First-principles data

With DFT-PBEsol, we obtain for MgCd3Zn2O6 (space group P3m1) a theoretical band gap of 0.00 eV. With DFT (LDA), we obtain for SiO2 (space group I41/amd) a theoretical band gap of 6.25 eV. In the lab, SiO2 (phase not stated) shows a band gap of 9.0 eV (indirect). With DFT-PBEsol, we obtain for YScAlN3 (space group Imm2) (at 12 GPa) a theoretical band gap of 0.36 eV. Calculations on Pb2AlTaO6 (space group Fm-3m) with DFT-PBEsol yield a theoretical band gap of 2.62 eV.